DFT results

| Compound | Case | Functional | Remark | Result |
|---|---|---|---|---|
| wurtzite CoO(0001) with 5.7 bridging OH per nm² (a model of cobalt's native oxide) | bis(ethylcyclopentadienyl)ruthenium adsorbed on a full inhibitor layer of 3-hexyne (bound by hexyne + H* → C6H11*; 2.8 per nm²), 1.40 nm² cell | transition-state theory on rev-vdW-DF2//r2SCAN+rVV10 | not checked against measurements; this method nearly closes the oxide's gap; with estimated vibrations | log10 of the rate coefficient for molecular desorption in s⁻¹ at 150 °C 12.7 |
| amorphous MoO3 with 4.1 OH per nm² (a model of molybdenum's native oxide), carrying the product of Mo(MeCp)(CO)2(NO) → Mo(MeCp)(CO)(NO)* + CO | reaction Mo(MeCp)(CO)(NO)* + H2 → MoH(MeCp)(CO)(NO)* + H* (with that H on an atom that held the fragment, with further changes of bonds), 1.46 nm² supercell, gas pressure 10 Pa | transition-state theory on HSE06-D3(BJ)//r2SCAN+rVV10 | not checked against measurements; a spin crossing wasn't calculated; its electronic state is in doubt; one patch of a glass that a learned potential made; the precursor's own reaction is doubtful | Arrhenius activation energy at 250 °C, relative to the adsorbed state 1.01 eV; log10 k_fwd (k_fwd in s⁻¹, adsorbed reactant) at 250 °C 1.2; log10(r_fwd / s⁻¹) per site at 250 °C, reverse reaction neglected -6.5 |
| m-HfO₂(1̄11) with surface chlorine in both bridging (6.9 nm⁻²) and terminal (2.3 nm⁻²) positions | (cyclopentadienyl)tris(dimethylamido)hafnium adsorbed, slab cell with a surface area of 1.31 nm² | transition-state theory on rev-vdW-DF2//r2SCAN+rVV10 | not checked against measurements; includes the strain of a crowded layer | log10 of the rate coefficient for molecular desorption in s⁻¹ at 150 °C 12.4 |
| hydroxylated monoclinic ZrO2(-111), with 4.5 bridging OH per nm², carrying the product of O-H* + RuCpEt(CO)2 → O-RuEt(CO)2* + CpH | reaction RuEt(CO)2* + H2 → RuH(CO)2* + C2H6, 1.33 nm² cell, gas at 10 Pa | transition-state theory on optB88-vdW//r2SCAN+rVV10 | not checked against measurements; a higher saddle may lie on the way; the reference surface relaxed to a lower form | Arrhenius activation energy at 250 °C, relative to the adsorbed state 0.75 eV; log10 k_fwd (k_fwd in s⁻¹, adsorbed reactant) at 250 °C 2.5; log10 of the back-reaction rate constant in s⁻¹ at 250 °C -0.9; base-10 logarithm of the reactive sticking coefficient, 250 °C -10.0 |
| clean W(110) surface | reaction C2H5S* → C2H5* + S* at a full inhibitor layer of diethyl disulfide (bound by Et2S2 → 2 C2H5S*; 2.7 per nm²), slab cell with a surface area of 1.48 nm² | transition-state theory on rev-vdW-DF2//r2SCAN+rVV10 | r2SCAN+rVV10 missed its lab check on layers' densities and losses; the products may lie far above their lowest places; with estimated vibrations | log10 of the back-reaction rate constant in s⁻¹ at 250 °C 3.7 |
| Si(100)-(2×1), with one H on each dimer atom, carrying the product of Si-H* + Ru(cymene)(chd) → Si-Ru(cymene)(chd·H)* | reaction Ru(cymene)(chd·H)* + H2 → RuH(cymene)* + chd·H2, slab cell with a surface area of 1.18 nm² | HSE06-D3(BJ)//r2SCAN+rVV10 | not checked against measurements; a lower path may exist; the precursor's own reaction is doubtful; the saddle may be that of another motion | activation energy from the adsorbed state 1.02 eV; TS energy relative to separated reactants 0.93 eV |
| β-Si3N4(0001) with 6.0 OH and 6.0 NH per nm² | reaction O-H* + Ru(C6H6)(chd) → O-Ru(chd)(C6H6·H)* (Ru(C6H6)(chd) = (benzene)(1,3-cyclohexadiene)ruthenium), 1.50 nm² cell | rev-vdW-DF2//r2SCAN+rVV10 | r2SCAN+rVV10 missed its lab check on barriers; a lower path may exist; the slab has a lower form | activation energy from the adsorbed state 1.43 eV; TS energy relative to separated reactants 0.81 eV |
| bare Cu(110) | reaction MoO2Cl2 → MoO2Cl* + Cl* at a full inhibitor layer of (dimethylamino)trimethylsilane (bound by SiMe3(NMe2) → SiC5H14N* + ½ H2; 1.9 per nm²), 1.08 nm² cell | rev-vdW-DF2//r2SCAN+rVV10 | not checked against measurements | reaction energy to the adsorbed products, relative to the separated reactants -1.44 eV |
| amorphous Al₂O₃ with 7.2×10¹⁴ OH/cm² | reaction O-H* + MoCl5 → O-MoCl4* + HCl at a full inhibitor layer of phenylphosphonic acid (bound by PhPO3H2 + OH* → PC6H6O3* + H2O; 3.6 per nm²), slab cell with a surface area of 1.11 nm² | r2SCAN+rVV10 | not checked against measurements; a higher saddle may lie on the way; one patch of a glass that a learned potential made; the slab has a lower form | TS energy relative to separated reactants 2.74 eV; activation energy from the adsorbed state 3.70 eV; change in transition-state energy due to the inhibitor (inhibited − uninhibited, most favorable site on each) 4.06 eV |
| amorphous TiO2 with 4.1 OH per nm² | reaction Ru(acac)2(CO)2 → RuC12H14O6* (in which its C bonds to the surface's O; Ru(acac)2(CO)2 = bis(acetylacetonato)dicarbonylruthenium), 1.46 nm² cell, gas at 10 Pa | transition-state theory on ωB97M-V//r2SCAN+rVV10 | r2SCAN+rVV10 missed its lab check on sticking probabilities; a lower, reacted state exists; one patch of a glass that a learned potential made; the product can fall back, so it assumes a further step that takes 1 s; with estimated vibrations | log₁₀ of the net reaction rate per surface site (s⁻¹) at 150 °C, side reactions ignored -12.9; log₁₀ of the net reaction rate per surface site (s⁻¹) at 250 °C, side reactions ignored -13.7; log₁₀ of the net reaction rate per surface site (s⁻¹) at 350 °C, side reactions ignored -14.3; log₁₀ of the net reaction rate per surface site (s⁻¹) at 450 °C, side reactions ignored -14.7 |
| hydroxylated wurtzite ZnO(0001) (5.6 bridging OH/nm²) | reaction Ru(EtCp)2 → Ru(EtCp)* + EtCp* (Ru(EtCp)2 = bis(ethylcyclopentadienyl)ruthenium) at a full inhibitor layer of aniline (bound by aniline + OH* → C6H6N* + H2O; 4.9 per nm²), less one molecule per cell,, 1.44 nm² supercell, gas pressure 10 Pa | transition-state theory on optB88-vdW//r2SCAN+rVV10 | not checked against measurements; a structure isn't fully relaxed; a surface atom is drawn up, over an unknown barrier; from a constrained structure, not a true saddle; the polar slab has an unscreened field; with estimated vibrations | log10 k_fwd (k_fwd in s⁻¹, adsorbed reactant) at 250 °C -69.5 |
| Si₀.₅Ge₀.₅(100)-(2×1) slab with one Cl adsorbed on each atom of the surface dimers | Si3H8 adsorbed, slab cell with a surface area of 1.22 nm² | ωB97M-V//r2SCAN+rVV10 | not checked against measurements; one random arrangement of the alloy | molecular adsorption energy (negative if bound) -0.39 eV |
| bare Ru(0001) | reaction HfCp2Me2 → C12H15Hf* + H* (by C-H scission; HfCp2Me2 = bis(cyclopentadienyl)dimethylhafnium) at a full inhibitor layer of butanal (bound by butanal → C4H7O* + ½ H2; 3.8 per nm²), 1.57 nm² cell, gas at 10 Pa | transition-state theory on rev-vdW-DF2//r2SCAN+rVV10 | not checked against measurements; assumes that the H is carried off; the inhibitors move aside, over an unknown barrier; with estimated vibrations | log₁₀ of the net reaction rate per surface site (s⁻¹) at 150 °C, side reactions ignored -18.4; log₁₀ of the net reaction rate per surface site (s⁻¹) at 250 °C, side reactions ignored -15.5; log₁₀ of the net reaction rate per surface site (s⁻¹) at 350 °C, side reactions ignored -13.6 |
| clean TiN(100) surface | reaction [C4H9S]* + WF6 → F* + [C4H9S]WF5 at a full inhibitor layer of butanethiol (bound by BuSH → C4H9S* + ½ H2; 5.6 per nm²), less one molecule per cell,, 1.78 nm² supercell, gas pressure 10 Pa | transition-state theory on rev-vdW-DF2//r2SCAN+rVV10 | not checked against measurements; from a constrained structure, not a true saddle; other bonds change too; the reference layer relaxed to a lower form; the top may be a constrained point on the way into the layer; with estimated vibrations | log₁₀ of the net reaction rate per surface site (s⁻¹) at 250 °C, side reactions ignored -4.9; log₁₀ of the net reaction rate per surface site (s⁻¹) at 400 °C, side reactions ignored -4.0; log₁₀ of the net reaction rate per surface site (s⁻¹) at 550 °C, side reactions ignored -3.4 |
| clean Mo(110) surface | reaction AlCl3 → AlCl2* + Cl* at a full inhibitor layer of butanethiol (bound by BuSH → C4H9S* + ½ H2; 5.9 per nm²), less one molecule per cell,, 1.54 nm² supercell, gas pressure 10 Pa | transition-state theory on rev-vdW-DF2//r2SCAN+rVV10 | not checked against measurements; from a constrained structure, not a true saddle; the top may be a constrained point on the way into the layer; with estimated vibrations | log10 k_fwd (k_fwd in s⁻¹, adsorbed reactant) at 250 °C 5.7 |
| amorphous SiO₂ with 4.1×10¹⁴ OH/cm² | reaction C7H5O2* + H* → PhCOOH at a full inhibitor layer of benzoic acid (bound by PhCOOH + OH* → C7H5O2* + H2O; 3.4 per nm²), slab cell with a surface area of 1.45 nm² | transition-state theory on optB88-vdW//r2SCAN+rVV10 | r2SCAN+rVV10 missed its lab check on layers' densities and losses; an unconfirmed saddle; one patch of a glass that a learned potential made; the loss may only thin the layer; the slab has a lower form; with estimated vibrations | log₁₀ of the net reaction rate per surface site (s⁻¹) at 150 °C, side reactions ignored -2.1; log₁₀ of the net reaction rate per surface site (s⁻¹) at 250 °C, side reactions ignored 1.9; log₁₀ of the net reaction rate per surface site (s⁻¹) at 350 °C, side reactions ignored 4.5; log₁₀ of the net reaction rate per surface site (s⁻¹) at 450 °C, side reactions ignored 6.4 |
| bare C54-TiSi2(001) | reaction Hf(NMe2)4 → Hf(NMe2)3* + NMe2* (Hf(NMe2)4 = tetrakis(dimethylamido)hafnium) at a full inhibitor layer of acetic acid (bound by AcOH → C2H3O2* + H*; 3.2 per nm²), less one molecule per cell,, 1.57 nm² cell, gas at 10 Pa | transition-state theory on r2SCAN+rVV10 | not checked against measurements; a higher saddle may lie on the way; no saddle was found; the product can fall back, so it assumes a further step that takes 1 s; the products lie above the transition state; the slab has a lower form; with estimated vibrations | log₁₀ of the net reaction rate per surface site (s⁻¹) at 150 °C, side reactions ignored -27.8; log₁₀ of the net reaction rate per surface site (s⁻¹) at 250 °C, side reactions ignored -22.2 |
| Cu2O(100) with 5.6 bridging OH per nm² (a model of copper's native oxide), carrying the product of O-H* + MoOF4 → O-MoOF3* + HF | reaction MoOF3* + H2 → MoHOF2* + HF, 1.43 nm² cell | r2SCAN+rVV10 | the precursor's own reaction is doubtful | bond distance of the new Mo-H bond in the final state 1.74 Å |
| GaN(0001) with 0.75 ML OH + 0.25 ML H₂O on the surface Ga atoms | MoCl5 adsorbed, slab cell with a surface area of 1.05 nm² | transition-state theory on r2SCAN+rVV10 | not checked against measurements; a lower, reacted state exists; includes a surface proton's move; the polar slab has an unscreened field; the slab has a lower form | E_a(molecular desorption, 250 °C) in the Arrhenius rate law 1.91 eV; log10(A_des / s⁻¹) for molecular desorption at 250 °C 19.8; log10 of the rate coefficient for molecular desorption in s⁻¹ at 150 °C -2.9; log10 of the rate coefficient for molecular desorption in s⁻¹ at 250 °C 1.4; log10 of the rate coefficient for molecular desorption in s⁻¹ at 350 °C 4.4; log10 of the rate coefficient for molecular desorption in s⁻¹ at 450 °C 6.5 |
| clean TiN(100) vs. amorphous Si₃N₄ (4.3 NH₂/nm², 4.3 NH/nm²) | initial uptake of bis(N,N'-diisopropylacetamidinato)manganese with no inhibitor, p_precursor = 10 Pa | transition-state theory on optB88-vdW//r2SCAN+rVV10 (no better than guessing on published processes) | r2SCAN+rVV10 missed its lab check on sticking probabilities; first steps on ideal surfaces, not a film's selectivity; one patch of a glass that a learned potential made; the slab has a lower form; this approach missed its lab check on selectivity; uptake on Si3N4 may be too high; uptake on TiN(100) may be too high | log10 of the uptake rate ratio, TiN(100) versus Si₃N₄, 150 °C 1.1; log10 of the uptake rate ratio, TiN(100) versus Si₃N₄, 250 °C 1.2; log10 of the uptake rate ratio, TiN(100) versus Si₃N₄, 350 °C 1.2 |
| clean Ir(111) surface | reaction [C4H9S]* + HfCl4 → Cl* + [C4H9S]HfCl3 at a full inhibitor layer of butanethiol (bound by BuSH → C4H9S* + ½ H2; 5.7 per nm²), 1.59 nm² supercell, gas pressure 10 Pa | transition-state theory on optB88-vdW//r2SCAN+rVV10 | not checked against measurements; from a constrained structure, not a true saddle; the top may be a constrained point on the way into the layer; with estimated vibrations | log₁₀ of the net reaction rate per surface site (s⁻¹) at 150 °C, side reactions ignored -31.9; log₁₀ of the net reaction rate per surface site (s⁻¹) at 250 °C, side reactions ignored -25.8; log₁₀ of the net reaction rate per surface site (s⁻¹) at 350 °C, side reactions ignored -21.6 |
| bare Pt(111) | HfCl4 adsorbed on a full inhibitor layer of aniline (bound by aniline → aniline*; 1.8 per nm²), 1.67 nm² cell | transition-state theory on r2SCAN+rVV10 | not checked against measurements; it binds more strongly between the inhibitors; rates may be too high at low temperature; with estimated vibrations | log10(A_des / s⁻¹) for molecular desorption at 250 °C 17.2; log10 of the rate coefficient for molecular desorption in s⁻¹ at 150 °C 2.4; log10 of the rate coefficient for molecular desorption in s⁻¹ at 250 °C 5.2; log10 of the rate coefficient for molecular desorption in s⁻¹ at 350 °C 7.1 |
| non-crystalline RuO₂ skin on Ru(0001) carrying 3.8 OH groups per nm² (native oxide of ruthenium, modelled) | reaction Ru(tmm)(CO)3 → Ru(tmm)(CO)2* + CO (Ru(tmm)(CO)3 = tricarbonyl(trimethylenemethane)ruthenium) at a full inhibitor layer of butylphosphonic acid (bound by BuPO3H2 + OH* → PC4H10O3* + H2O; 3.8 per nm²), 1.57 nm² supercell, gas pressure 10 Pa | transition-state theory on r2SCAN+rVV10 | not checked against measurements; from a constrained structure, not a true saddle; one patch of a glass that a learned potential made; with estimated vibrations | base-10 logarithm of the Arrhenius A factor for reaction from the adsorbed precursor state in s⁻¹ at 250 °C 12.8; log10 k_fwd (k_fwd in s⁻¹, adsorbed reactant) at 250 °C -25.3 |
| hexagonal La₂O₃(0001) surface with a hydroxyl density of 10.0 OH/nm² | reaction O-H* + Ru(tmm)(CO)3 → O-Ru(CO)3(tmm·H)* (Ru(tmm)(CO)3 = tricarbonyl(trimethylenemethane)ruthenium), 1.20 nm² supercell, gas pressure 10 Pa | transition-state theory on ωB97M-V//r2SCAN+rVV10 | r2SCAN+rVV10 missed its lab check on sticking probabilities; includes a rearrangement of the surface; the saddle may be that of another motion; the slab has a lower form; the surface has many forms, and lower ones may exist; with estimated vibrations | log10 k_fwd (k_fwd in s⁻¹, adsorbed reactant) at 250 °C 0.4 |